Calculations on Au on a lattice site (Au_Si) in Si-I (in the q = +1 charge state) with DFT (PBEsol) (remark: rough, as its electronic state depends on the k-points; the force constants are rough; sensitive to a small gap between the defect's levels) yield an on-site force constant of Au (softest direction) of 8.1 eV/Å², an on-site force constant of Au (intermediate direction) of 8.1 eV/Å² and an on-site force constant of Au (stiffest direction) of 13.7 eV/Å². With hybrid DFT (HSE06), we obtain for an Au dopant on a Mg site (Au_Mg) in MgO (Fm-3m, No. 225) (defect charge +1, spin magnetic moment 2 μB) an on-site force constant of Au (in any direction) of 23.0 eV/Å². Calculations on an Au dopant on an In site (Au_In) in zinc-blende InP (F-43m, No. 216) (in the q = -2 charge state) with hybrid DFT (HSE06) yield an on-site force constant of Au (in any direction) of 4.1 eV/Å². Calculations on an Au dopant on a Si site (Au_Si) in 4H-SiC (4H, Si(h) site, charge state -1, 2 unpaired electrons) with DFT (r2SCAN) (remark: the force constants are rough; sensitive to a small gap between the defect's levels) yield an on-site force constant of Au (softest direction) of 11.3 eV/Å², an on-site force constant of Au (intermediate direction) of 11.3 eV/Å² and an on-site force constant of Au (stiffest direction) of 13.1 eV/Å².